Computed values

| compound | case | method | remark | result |
|---|---|---|---|---|
| gas-phase reaction Si(CH3)3(NHSi(CH3)3) + SiCl(OSiH3)3 → SiCl(CH3)3 + Si(CH3)3(NHSi(OSiH3)3) | second reactant: a molecular model of a chloride; surface modeled: silica | ωB97X-D3(BJ) | - | ΔS‡(298 K, 1 bar) relative to separated reactants on the singlet surface -266.1 J/(mol K); ZPVE term in the enthalpy barrier for the singlet channel with respect to infinitely separated reactants 14.0 kJ/mol |
| homogeneous gas reaction WOF4 + CH3OH → W(CH3O)(OH)F4 (addition route) | - | ωB97X-D3(BJ) (ωB97X-V for some structures) | - | ΔS‡(298 K, 1 bar) relative to separated reactants on the singlet surface -158.2 J/(mol K); ZPVE term in the enthalpy barrier for the singlet channel with respect to infinitely separated reactants -5.1 kJ/mol |
| TiF4 + CH3OH → Ti(CH3O)F3 + HF (gas-phase protonolysis) | - | ωB97X-D3(BJ) | - | ΔS‡(298 K, 1 bar) relative to separated reactants on the singlet surface -142.8 J/(mol K); ZPVE term in the enthalpy barrier for the singlet channel with respect to infinitely separated reactants -4.6 kJ/mol |
| gas-phase ligand exchange Si(CH3)3(N(CH3)2) + Zn(C2H5)2 → Si(CH2CH3)(CH3)3 + Zn(N(CH3)2)(C2H5) | - | ωB97X-D3(BJ) | - | ΔS‡(298 K, 1 bar) relative to separated reactants on the singlet surface -230.6 J/(mol K); ZPVE term in the enthalpy barrier for the singlet channel with respect to infinitely separated reactants 9.4 kJ/mol |
| the gas-phase reaction HfCl4 + Si(NH2)(OSiH3)3 → Hf(NH2)Cl3 + SiCl(OSiH3)3 | second reactant: a molecular model of an amino group on oxide; surface modeled: silicon oxynitride | ωB97X-D3(BJ) | another of the model's groups binds in the highest saddle, which may lie too low | ΔS‡(298 K, 1 bar) relative to separated reactants on the singlet surface -241.3 J/(mol K); ZPVE term in the enthalpy barrier for the singlet channel with respect to infinitely separated reactants 11.3 kJ/mol |
| gas-phase oxidative addition CoCp(CO) + CH3OH → CoH(CH3O)Cp(CO) | - | ωB97X-D3(BJ) | - | ΔS‡(298 K, 1 bar) relative to separated reactants on the singlet surface -184.7 J/(mol K); ZPVE term in the enthalpy barrier for the singlet channel with respect to infinitely separated reactants -2.6 kJ/mol |
| gas-phase abstraction Mo(PhEt)2 + H → Mo(cyclo[C(CHCH3)CHCHCHCHCH])(PhEt) + H2 | PhEt: ethylbenzene | ωB97X-D3(BJ) | - | activation entropy ΔS‡ at 298 K and 1 bar for the doublet pathway from isolated reactants -88.2 J/(mol K); zero-point energy correction to the activation enthalpy from separated reactants (doublet pathway) -6.3 kJ/mol |
| SiH(CH3)3 + HCl → SiHCl(CH3)2 + CH4 (gas-phase protonolysis) | - | ωB97X-D3(BJ) | - | ΔS‡(298 K, 1 bar) relative to separated reactants on the singlet surface -137.8 J/(mol K); ZPVE term in the enthalpy barrier for the singlet channel with respect to infinitely separated reactants 7.1 kJ/mol |
| the gas-phase ligand exchange ZnCl2 + Si2H6 → ZnHCl + SiH3SiH2Cl | - | ωB97X-D3(BJ) | - | ΔS‡(298 K, 1 bar) relative to separated reactants on the singlet surface -140.1 J/(mol K); ZPVE term in the enthalpy barrier for the singlet channel with respect to infinitely separated reactants 3.3 kJ/mol |
| gas-phase protolysis Si(CH3)3(N(CH3)2) + HCl → SiCl(CH3)2(N(CH3)2) + CH4 | - | ωB97X-D3(BJ) | - | ΔS‡(298 K, 1 bar) relative to separated reactants on the singlet surface -161.9 J/(mol K); ZPVE term in the enthalpy barrier for the singlet channel with respect to infinitely separated reactants 9.7 kJ/mol |
| gas-phase oxidative addition Ir(MeCp) + H2O → IrH(MeCp)(OH) | - | ωB97X-D3(BJ) | - | entropy of activation at 298 K and 1 bar relative to the separated reactants on the triplet path -150.1 J/(mol K); ΔZPVE from separated reactants to the transition state on the triplet PES -2.2 kJ/mol |
| gas-phase oxidative addition WCp2 + CH4 → WH(CH3)Cp2 | - | ωB97X-D3(BJ) | - | entropy of activation at 298 K and 1 bar relative to the separated reactants on the triplet path -135.2 J/(mol K); ΔZPVE from separated reactants to the transition state on the triplet PES -1.9 kJ/mol |
| gas-phase protolysis Rh(acac)(cod) + HI → Rh(cod)I + Hacac | Hacac: acetylacetone (enol), acac: acetylacetonate, cod: 1,5-cyclooctadiene | ωB97X-D3(BJ) | - | ΔS‡(298 K, 1 bar) relative to separated reactants on the singlet surface -158.5 J/(mol K); ZPVE term in the enthalpy barrier for the singlet channel with respect to infinitely separated reactants 5.5 kJ/mol |
| gas-phase silylation Al(CH3CH(CH3)O)(CH3)2 + SiH4 → Al(CH3CH(CH3)O)(SiH3)(CH3) + CH4 | - | ωB97X-D3(BJ) | - | ΔS‡(298 K, 1 bar) relative to separated reactants on the singlet surface -151.4 J/(mol K); ZPVE term in the enthalpy barrier for the singlet channel with respect to infinitely separated reactants 1.3 kJ/mol |
| the gas-phase silylation WH2Cp2 + SiH4 → WH2(SiH3)Cp + CpH | - | ωB97X-D3(BJ) | - | entropy of activation at 298 K and 1 bar relative to the separated reactants on the triplet path -109.6 J/(mol K); ΔZPVE from separated reactants to the transition state on the triplet PES -8.2 kJ/mol |
| silylation channel of the gas-phase ZrCl4 + SiHCl3 reaction leading to Zr(SiCl3)Cl3 + HCl | - | ωB97X-D3(BJ) | - | ΔS‡(298 K, 1 bar) relative to separated reactants on the singlet surface -158.8 J/(mol K); ZPVE term in the enthalpy barrier for the singlet channel with respect to infinitely separated reactants -5.6 kJ/mol |
| gas-phase reaction Hf(CH3)2Cp2 + SiH(OSiH3)3 → HfH(CH3)Cp2 + Si(CH3)(OSiH3)3 | second reactant: a molecular model of a hydride; surface modeled: silica | ωB97X-D3(BJ) | - | ΔS‡(298 K, 1 bar) relative to separated reactants on the singlet surface -233.0 J/(mol K); ZPVE term in the enthalpy barrier for the singlet channel with respect to infinitely separated reactants 13.9 kJ/mol |
| the gas-phase ligand exchange Cu(acac)2 + SiH2Cl2 → CuH(acac) + SiHCl2OC(CH3)(CHC(CH3)(O)) | acac: acetylacetonate | ωB97X-D3(BJ) | - | activation entropy ΔS‡ at 298 K and 1 bar for the doublet pathway from isolated reactants -183.8 J/(mol K); zero-point energy correction to the activation enthalpy from separated reactants (doublet pathway) 5.8 kJ/mol |
| gas-phase reaction Si(CH3)3(N(CH3)2) + Si(NH2)(OSiH3)3 → Si(CH3)3(NHSi(OSiH3)3) + HN(CH3)2 | second reactant: a molecular model of an amino group on oxide; surface modeled: silicon oxynitride | ωB97X-D3(BJ) | - | ΔS‡(298 K, 1 bar) relative to separated reactants on the singlet surface -229.7 J/(mol K); ZPVE term in the enthalpy barrier for the singlet channel with respect to infinitely separated reactants 10.3 kJ/mol |
| gas-phase protolysis Pt(MeCp)(CH3)3 + H2O2 → Pt(MeCp)(CH3)2(OOH) + CH4 | - | ωB97X-D3(BJ) | - | ΔS‡(298 K, 1 bar) relative to separated reactants on the singlet surface -176.9 J/(mol K); ZPVE term in the enthalpy barrier for the singlet channel with respect to infinitely separated reactants -7.7 kJ/mol |
| gas-phase reaction HN(CH3)2 + cyclo[OSiH2OSiH2] → CH3N(CH3)SiH2OSiH2OH | second reactant: a molecular model of a siloxane ring of two Si; surface modeled: silica | ωB97X-D3(BJ) | - | ΔS‡(298 K, 1 bar) relative to separated reactants on the singlet surface -162.7 J/(mol K); ZPVE term in the enthalpy barrier for the singlet channel with respect to infinitely separated reactants 6.1 kJ/mol |
| TaCl5 + H2O2 → Ta(OOH)Cl4 + HCl (gas-phase protonolysis) | - | ωB97X-D3(BJ) | - | ΔS‡(298 K, 1 bar) relative to separated reactants on the singlet surface -158.9 J/(mol K); ZPVE term in the enthalpy barrier for the singlet channel with respect to infinitely separated reactants -8.5 kJ/mol |
| gas-phase silylation Ni(tmeda)Cl2 + Si2H6 → Ni(tmeda)(SiH3)Cl + SiH3Cl | tmeda: tetramethylethylenediamine | ωB97X-D3(BJ) | - | entropy of activation at 298 K and 1 bar relative to the separated reactants on the triplet path -189.8 J/(mol K); ΔZPVE from separated reactants to the transition state on the triplet PES 8.0 kJ/mol |
| gas-phase reaction MoO2Br2 + Si(OCH3)(OSiH3)3 → MoO2(OSi(OSiH3)3)Br + CH3Br | second reactant: a molecular model of a methoxy group; surface modeled: silica | ωB97X-D3(BJ) | - | ΔS‡(298 K, 1 bar) relative to separated reactants on the singlet surface -229.1 J/(mol K); ZPVE term in the enthalpy barrier for the singlet channel with respect to infinitely separated reactants -0.7 kJ/mol |